Calculated properties

1. Ir4Si5 [P21/m], (100) surface, ending in Si over IrSi: r2SCAN tensile surface stress averaged over directions -0.2 N/m
2. bixbyite indium(III) oxide, Sn(In)-C(O) associate: r2SCAN transition level above valence band (+2/0) 1.51 eV
3. hexagonal La2O3 [P-3m1], Sr on La's site: HSE06 (remark: the host may rearrange around Sr_La(+1)) transition level above valence band (+1/0) 0.41 eV, transition level below conduction band (+1/0) 4.90 eV
4. Tb2S3 [Pnma], Hf on Tb's site, site 4c at 0.01 0.25 0.19, in the growth that favours it most: r²SCAN with HSE06 band edges formation energy with Fermi level at valence band top (charge +1) -1.34 eV, formation energy with Fermi level at valence band top (charge 0) -0.04 eV